At the r²SCAN level, α-AlCaF₅ shows a C44 of 53.8 GPa, a C55 of 64.6 GPa, a C66 of 26.1 GPa, a C15 of 62.3 GPa, a C25 of -19.4 GPa and a C35 of -24.4 GPa.
At the r²SCAN level, tetragonal La₂Rh₃CuGa₄ intermetallic (No. 115) shows a C11 of 142 GPa, a C12 of 92.1 GPa, a C13 of 108 GPa, a C33 of 149 GPa, a C44 of 28.3 GPa and a C66 of 0.2 GPa.
According to r2SCAN+U, monoclinic silver copper chromium fluoride (AgCuCrF₆) (No. 15) has a C11 of 92.7 GPa, a C12 of 56.5 GPa, a C13 of 35.7 GPa, a C22 of 109 GPa, a C23 of 40.6 GPa and a C33 of 46.2 GPa.
According to r2SCAN+rVV10, rhombohedral barium selenide (Ba₄Se₃) (No. 166) has a C11 of 46.7 GPa, a C12 of 18.7 GPa, a C13 of 17.7 GPa, a C33 of 47.0 GPa, a C44 of 5.7 GPa and a C14 of -0.7 GPa.
According to r²SCAN, triclinic Ga₂SSe₃Zn (No. 1) has a C11 of 68.5 GPa, a C12 of 32.1 GPa, a C13 of 35.8 GPa, a C22 of 67.8 GPa, a C23 of 35.6 GPa and a C33 of 73.0 GPa.
At the r²SCAN level, hexagonal BaNi₃Ga₂ intermetallic (No. 191) shows a C11 of 144 GPa, a C12 of 60.6 GPa, a C13 of 77.5 GPa, a C33 of 179 GPa and a C44 of 49.7 GPa.
According to r²SCAN, orthorhombic YRuZn intermetallic (No. 74) has a C11 of 137 GPa, a C12 of 83.8 GPa, a C13 of 118 GPa, a C22 of 213 GPa, a C23 of 82.4 GPa and a C33 of 164 GPa.
At the r²SCAN level, tetragonal OP₄Y₅ (No. 79) shows a C11 of 182 GPa, a C12 of 51.5 GPa, a C13 of 24.1 GPa, a C33 of 193 GPa, a C44 of 45.8 GPa and a C66 of 57.5 GPa.
According to r²SCAN, tetragonal AlCo₂Hf₂Ir₂Zn (No. 115) has a C11 of 309 GPa, a C12 of 106 GPa, a C13 of 157 GPa, a C33 of 258 GPa, a C44 of 105 GPa and a C66 of 49.6 GPa.
According to r²SCAN, triclinic strontium bismuth vanadium oxide (SrBiVO₅) (No. 2) has a C44 of 27.5 GPa, a C55 of 40.7 GPa, a C66 of 23.8 GPa, a C14 of -2.1 GPa, a C15 of 0.3 GPa and a C16 of 12.8 GPa.
According to r²SCAN, La6N5 (C2/m) has a C11 of 161 GPa, a C12 of 52.0 GPa, a C13 of 56.2 GPa, a C22 of 167 GPa, a C23 of 55.3 GPa and a C33 of 170 GPa.
At the r2SCAN+rVV10 level, cubic antiperovskite OSiSr₃ (No. 221) shows a C11 of 117 GPa, a C12 of 22.9 GPa and a C44 of 41.1 GPa.
At the r²SCAN level, orthorhombic Cu₃GeO₄ (No. 31) shows a C44 of 5.0 GPa, a C55 of 14.5 GPa and a C66 of 50.1 GPa.
According to r2SCAN+rVV10, C2H5CdN3O5S (P-1) has a C11 of 54.5 GPa, a C12 of 15.3 GPa, a C13 of 29.4 GPa, a C22 of 24.3 GPa, a C23 of 20.1 GPa and a C33 of 37.5 GPa.
According to r2SCAN+rVV10, KAg3Te2 (C2/m) (remark: elastically unstable) has a C11 of 62.1 GPa, a C12 of 14.8 GPa, a C13 of 23.4 GPa, a C22 of 64.2 GPa, a C23 of 22.6 GPa and a C33 of 40.4 GPa.
According to r²SCAN, orthorhombic sodium silver arsenide (Na₂AgAs) (No. 63) has a C11 of 64.2 GPa, a C12 of 8.8 GPa, a C13 of 6.3 GPa, a C22 of 66.9 GPa, a C23 of 31.6 GPa and a C33 of 68.9 GPa.